{"formula": "AlLaO₃", "sg": "Imma, orthorhombic", "case": "Bi_La defect, 1 in 8", "xc": "GGA-PBEsol", "substitutional energy [eV]": 6.32}
{"formula": "hexagonal MoP", "xc": "r2SCAN meta-GGA", "a-axis length [Å]": 3.236, "c-axis lattice parameter [Å]": 3.182, "density [g/cm3]": 7.305, "average nearest-neighbor distance ⟨dNN⟩ [Å]": 2.454, "shortest nearest-neighbor distance [Å]": 2.454, "expt.": "a = 3.23 Å (hP2), density 7.34 g/cm³"}